Simulation summary

## MgZn4S5 [R3m]
rev-vdW-DF2 results
hole effective mass m$_h$* harmonically averaged over directions: 0.442 m₀

## Ga2 N3 Sc1 [Imm2]
PET-OMat-S (machine-learned potential) results
remark: without LO-TO splitting
ω$_{max}$(Γ): 608 cm^-1

## Cu2 La1 S4 Y1 [P-3m1]
PBEsol results
direction-averaged optical dielectric constant: 5.743
directionally averaged long-wavelength refractive index: 2.397
double refraction (n$_e$ − n$_o$): 0.226

## Al1 B2 N3 [P6$_3$mc]
HSE06 results
calculated E$_g$ (direct): 6.702 eV

## Ag2 Cd1 Se1 Si1 Te3 [Cm], (100) in-plane biaxial strain of -1.2%
HSE06 results
softest optical mode frequency at q = 0 (negative if unstable): 30.19 cm^-1

## Ti2Nb3N5 [P-6m2]
PET-OMat-S (machine-learned potential) results
remark: without LO-TO splitting
ω$_{max}$(Γ): 642 cm^-1

## Heusler MgPd$_2$In, keeping the TiPd$_2$In lattice
PBEsol results
softest optical mode frequency at q = 0 (negative if unstable): 114.8 cm^-1

## F1 In1 Li2 O2 [P-3m1]
PET-OMAD-S (machine-learned potential) results
cell volume per atom: 10.2 A^3/atom

## Mg4Cd2TeSe5 [P1], +1% uniaxial strain along [001]
MACE-MPA-0 (machine-learned potential) results
cell volume per atom: 29.3 A^3/atom

## Al2 Li1 Y3 [P4/mmm], keeping the Sc$_3$LiAl$_2$ lattice
r2SCAN results
remark: without LO-TO splitting
ω$_{max}$(Γ): 393 cm^-1

## Al2 Cu1 Ru1 [Cm]
SevenNet-0 (machine-learned potential) results
remark: doubtful: it relaxed to a cell whose proportions differ from the given one's by over 8%
bulk modulus: 148 GPa

## Au2 Cu1 Zn1 [P4/mmm]
AM05 results
remark: doubtful
mean carrier speed at the Fermi energy: 9.436 10⁵ m/s

## SrRh2Sn2 [I4/mmm]
r2SCAN results
enthalpy of formation: -0.67 eV/atom

## ordered In$_{0.25}$Al$_{0.75}$P$_{0.5}$As$_{0.5}$ [R3m]
r2SCAN results
cell volume per atom: 23.0 A^3/atom

## C1 Rb1 [P-62m]
r2SCAN results
cell volume per atom: 27.4 A^3/atom

## NaMgHgSb [F-43m]
r2SCAN results
hole effective mass m$_h$* harmonically averaged over directions: 0.141 m₀